DFT results

With ωB97M-V//ωB97X-D3(BJ), we obtain for the ionizing electron–MnCl(CO)₂ collision producing MnCl(CO) + CO⁺ + 2e in the gas phase (remark: not checked against measurements) a 0 K thermochemical limit for the reaction of 14.82 eV.
With scalar-relativistic LDA, we obtain for an isolated neutral Ar–Ar atom pair (lowest state found, E(AB) − E(A) − E(B)) (remark: the same calculation in r2SCAN missed its lab check on noble gases' repulsion below 80 eV) an energy relative to the separated atoms at R = 1 Å of 91.73 eV, an energy relative to the separated atoms at R = 1.1 Å of 62.00 eV, an energy relative to the separated atoms at R = 1.2 Å of 44.19 eV, an energy relative to the separated atoms at R = 1.3 Å of 33.57 eV, an energy relative to the separated atoms at R = 1.4 Å of 25.73 eV and an energy relative to the separated atoms at R = 1.5 Å of 19.17 eV.
With optB88-vdW//rev-vdW-DF2, we obtain for the reaction CH3CH2OH* → CH3CH2O* + H* on Rh(111) (remark: the same calculation in rev-vdW-DF2 missed its lab check) an energy barrier for the surface reaction from the adsorbed initial state of 0.85 eV and a saddle-point energy with respect to the gaseous reactant of 0.04 eV.
Calculations on interstitial P in B4C [Cm] with DD-RSH-CAM (remark: a lower state may be missing; this method missed its lab check on levels) yield a photoluminescence linewidth at 300 K for recombination of a valence-band hole with the defect in charge state -1 of 0.36 eV.
Calculations on Hf-site Sn in zircon-type hafnium silicate (most stable configuration of each charge state) with DD-r2SCAN (remark: not checked against measurements) yield an ε(0/−2) − E_v of 6.21 eV, a pressure coefficient of the (0/-2) transition level relative to the valence band maximum of 63 meV/GPa and a rate of change with pressure of E_C − E_T for the (0/-2) level of -39 meV/GPa.
Calculations on an adlayer of atomic C on Si-terminated tetragonal MoSi2(112) (1.24 nm² cell) with rev-vdW-DF2 (remark: the surface itself rearranges; at best metastable in rev-vdW-DF2) yield a φ (coverage 8.1 nm⁻²) of 4.79 eV and an average Bader charge per adsorbate at a coverage of 8.1 nm⁻² of -2.12 e.
With HSE, we obtain for O-site F in monoclinic hafnium oxide (charge 0, spin 1/2, on the O site with 3 Hf at a mean 2.08 Å, about C1 symmetry, nucleus: F with 3 Hf at 2.18 to 2.26 Å and 1 O at 2.48 Å, part of the defect, 2.21 Å from the atom with the most spin) a local spin population from Voronoi analysis of 0.009 electrons and a net p-electron spin within the atom's projector augmented-wave sphere of 0.001 electrons.
Calculations on gaseous InH(OiPr)⁻ (singlet, anion of: hydrido(isopropoxo)indium) with ωB97X-D3(BJ) yield a center-to-ligand In-H separation of 1.907 Å, an In–O distance of 2.124 Å and a θ(H–In–O) of 93 °.
With r2SCAN + T-matrix and Boltzmann transport, we obtain for Al-site Si in cubic aluminum phosphide (charge state +1, free-carrier scattering neglected, defect concentration 1 × 10²⁰ cm⁻³) (remark: this method missed its lab check on dopants that give free carriers) a κ_L (300 K, defect mass perturbation only) of 106 W/m-K.
Calculations on a Rh interstitial in sapphire (alumina) (charge -1, atom: Al with 5 O at 1.77 to 2.13 Å and 1 Rh at 2.20 Å, 2.1 Å from the defect) with r2SCAN ΔSCF (remark: such values missed their lab check, which had only other elements) yield an Al 2p core-electron binding energy shift (ΔCEBE) relative to the pristine lattice of -1.33 eV, an initial-state Al 2p binding-energy shift with respect to the pristine crystal of -0.89 eV and a final-state term of the Al 2p CLS (referenced to the defect-free bulk) of -0.44 eV.
Calculations on the sublimation In2(dmap)2(Me)4(s) → In2(dmap)2(Me)4(g) (disordered molecular crystal modeled as ordered, space group P21/c, 4 formula units in the primitive cell) with r2SCAN+rVV10//rev-vdW-DF2 (remark: the same calculation in rev-vdW-DF2 missed its lab check on differences between like compounds) yield a magnitude of the static lattice energy (vibrations neglected) of 130.5 kJ/mol and an enthalpy of sublimation at 298 K, estimated as the static sublimation energy minus 2RT of 125.6 kJ/mol.
With ωB97M-V//ωB97X-D3(BJ), we obtain for the gas-phase dissociative ionization e⁻ + MoClBr4 → MoClBr3 + Br⁺ + 2 e⁻ (remark: not checked against measurements) a 0 K thermochemical limit for the reaction of 12.68 eV.
Calculations on Cu_W substitutional defect in amorphous W₄N (average over sites) with PBEsol on r2SCAN geometries (remark: not checked against measurements; a learned potential made the glass) yield a substitutional formation energy referenced to bulk Cu and bulk W of 0.56 eV.
With ωB97X-D3(BJ), we obtain for gaseous SeMe(iPr)⁻ (doublet, in loosely held pieces, anion of: isopropyl(methyl)selenium) (remark: the ion is at best metastable) a shortest Se–C interatomic distance of 1.964 Å.
With ωB97M-V/SMD//B3LYP-D4, we obtain for the second transition state in the aqueous cleavage of the Si-N bond of SiF3-N(SiH3)2 (a cluster model of silicon nitride) by HF with H3PO4 (3 further explicit waters, etchant at 1 mol/L, its parts already together, associative path; at this point: 2 H transfers) a Wiberg bond order between the central Si and the leaving N of 0.62, a charge of the central Si in Knizia's intrinsic atomic orbital scheme of 2.02 e and an IAO partial charge of the leaving nitrogen atom of -1.22 e.
Calculations on Cu substituting for Al at the Σ5 (310)[001] symmetric tilt grain boundary in CsCl-type RuAl (3.55 solute atoms per nm²) with r²SCAN yield a nearest-neighbor Cu-Al distance (shortest) of 2.37 Å, a nearest-neighbor Cu-Ru distance (shortest) of 2.57 Å, a smallest distance between two Cu atoms of 2.98 Å, a Bader charge on the copper solute of -0.28 e and an additional expansion perpendicular to the boundary plane vs. the clean boundary of -0.08 Å.
With GGA-PBEsol, we obtain for polar orthorhombic (Pca21) HfO2 with In on 6.25% of the cation sites and compensating vacancies on 1.56% of the O sites (stress-free, one quasi-random Hf30In2O63 cell) (remark: not checked against measurements) a unit-cell edge length a of 5.231 Å, a b lattice parameter of 5.028 Å and a lattice parameter c of 5.061 Å.
With PBE0-D3(BJ), we obtain for gaseous Si(NH2)2(NMe2)2 a μ of 0.09 D, an energy of the highest occupied molecular orbital of -6.00 eV, a calculated ε_LUMO − ε_HOMO of 5.70 eV, an E_ZPE of 576.5 kJ/mol, a S° at T = 298 K of 463 J/(mol K) and an ω of the strongest IR band (harmonic) of 2975 1/cm.
Calculations on MeSH adsorbed on 4H-SiC(0001), with one OH on each top Si atom (molecularly adsorbed at 1.02 per nm²) with HSE06-D3//r2SCAN+rVV10 (remark: not checked against measurements; an idealized termination) yield an adsorption energy, defined as E(adsorbate/surface) − E(surface) − E(free adsorbate) of -0.34 eV.
Calculations on the gas-phase dissociative ionization e⁻ + guan → (CH3)2NC(N)NCH(CH3)2⁺ (rearranged) + iPr + 2 e⁻ (parent molecule: the neutral radical of the N,N'-diisopropyl-2-dimethylamidoguanidinato ligand) with ωB97M-V//ωB97X-D3(BJ) (remark: not checked against measurements) yield a 0 K thermochemical limit for the reaction of 8.04 eV.
With rev-vdW-DF2 with HSE06 band edges, we obtain for Ti-site Pb in anatase (titanium dioxide) (μ_i = μ_i(pure element) for every species) (remark: not checked against measurements) a formation energy for E_F in the middle of the band gap of 8.06 eV and a most stable charge state with the Fermi level at midgap of 0.00 e.
With r2SCAN+rVV10, we obtain for one Ar atom in a-SiOCN containing 11 at.% H (Si₄₀O₄₀N₁₈C₁₀H₁₄ cell) (at one supercell's bottleneck, ringed by 7 Si, 2 N and 5 O atoms and centred 1.81 Å from the nearest atom of the empty host, with a closest Ar–O contact of 2.50 Å) (remark: the glass is a bond-switching model) a hop distance over the barrier of 7.7 Å, a maximum net displacement of a glass atom in the jump over the barrier of 0.0 Å, a diffusion barrier of that individual hop from its less stable site, with coarser settings of 2.91 eV and a diffusion barrier of that individual hop from its more stable site, with coarser settings of 2.92 eV.
With transition-state theory on rev-vdW-DF2//r2SCAN+rVV10, we obtain for the reaction [C2H5O]* + Mo(PhEt)2 → [C2H5O]Mo(PhEt)* + PhEt (Mo(PhEt)2 = bis(ethylbenzene)molybdenum) at a full inhibitor layer of ethanol (bound by EtOH → C2H5O* + ½ H2; 6.7 per nm²), less one molecule per cell, on clean W(110) surface (10 Pa gas pressure, 1.48 nm² cell) (remark: not checked against measurements; from a constrained structure, not a true saddle; the reference layer relaxed to a lower form; with estimated vibrations) a log10 of the net rate per site in s⁻¹ at 150 °C, ignoring competing reactions of -33.0, a log10 of the net rate per site in s⁻¹ at 250 °C, ignoring competing reactions of -27.3 and a log10 of the net rate per site in s⁻¹ at 350 °C, ignoring competing reactions of -23.4.
Calculations on LiIrAl₂ [Fm-3m, cubic] (relaxed using the r2SCAN functional) with LAK yield a ballistic conductance per unit area across the (001) plane of 0.891 ×10¹⁵ S/m², a ballistic conductance per unit area across the (110) plane of 0.884 ×10¹⁵ S/m² and a ballistic conductance per unit area across the (111) plane of 0.871 ×10¹⁵ S/m².
Calculations on SiF adsorbed on the (111) facet of NiSi₂ with Si as the terminating layer with rev-vdW-DF2 yield a Bader charge on the adsorbate (net) of -0.01 e, an adsorption-induced work function shift Δφ for a surface area of 1.15 nm² per adsorbate of 0.21 eV and an ω_max of the adsorbate (harmonic) of 792 1/cm.
Calculations on InP [F-43m] (in shear on (001) along [100], other stresses relaxed) with r²SCAN yield a d_min(In–P) at peak stress (neighbor pairs of the unstrained lattice) of 2.53 Å and a longest In-P distance at maximum stress among pairs that are neighbours in the undeformed lattice of 2.68 Å.
Calculations on Si-site B in zinc-blende GeSi (ordered host, 1×10²⁰ defects per cm³ in charge state -1, excluding free-carrier scattering) with HSE06 (partly with r2SCAN force constants) + T-matrix and Boltzmann transport (remark: the same calculation in r2SCAN missed its lab check on dopants that give free carriers; the real, disordered material conducts heat much less well) yield a κ_L (300 K, defect mass perturbation only) of 125 W/m-K and a lattice thermal conductivity at 300 K with defect scattering from force-constant changes only of 108 W/m-K.
Calculations on the reaction of NH₂OH, via its O atom, with the SiO₂ cluster model Si(OSiH₃)(OH)₂-OSiH₃ that breaks the Si–O bond in aqueous solution (3 additional explicit H₂O, etchant at 1 mol L⁻¹, associative reaction path) with ωB97M-V/SMD//B3LYP-D4 (remark: this method missed its lab check; the change with temperature is unreliable) yield a free energy of activation ΔG_act (80 °C, max. rise from reactants or any prior minimum) of 104.2 kJ/mol and a log₁₀(k_TST/s⁻¹) per bond (80 °C, [etchant] = 1 M) of -2.5.
With RPBE//rev-vdW-DF2, we obtain for Sc(N(CH₃)₂) on the Al/Sc-terminated Al₃Sc(111) surface (remark: the same calculation in rev-vdW-DF2 missed its lab check) a formation energy ΔE_f with respect to solid scandium and gaseous CH₄, NH₃ and H₂ of 1.67 eV.
With scalar-relativistic r2SCAN, we obtain for a pair of neutral F and As atoms in vacuum (lowest state identified, spin-unrestricted SCF) a ⟨S²⟩(R = 1 Å) of 2.01, a ⟨S²⟩(R = 1.1 Å) of 2.01, a ⟨S²⟩(R = 1.2 Å) of 2.01, a ⟨S²⟩(R = 1.3 Å) of 2.01, a ⟨S²⟩(R = 1.4 Å) of 2.01 and a ⟨S²⟩(R = 1.5 Å) of 2.01.
Calculations on interstitial H near the interface of nitrided SiO2 on 4H-SiC(11-20) (3.8 Å deep in the amorphous SiO₂ measured from interface #2, number of bonds: 1 to N for charge +1 e, 1 to Si for charge -1 e) with r²SCAN (remark: one site in one model; its depth differs with its charge; the same calculation in HSE06 missed its lab check) yield a defect level (+1/-1) above E_V of 4H-SiC of 2.10 eV.
Calculations on the ligand transfer O* + CF4 → O-CF3* + F*, which hands F to a top Mo atom (originally bonded to 6 O) on clean (010) facet of α-MoO₃ (lateral cell area of 1.29 nm²) with ωB97M-V//r2SCAN+rVV10 (remark: not checked against measurements; the slab may be too thin) yield an adsorption energy E_ads prior to reaction, with negative values for exothermic adsorption of -0.21 eV and a reaction energy with the separated reactants as the zero of energy of 0.58 eV.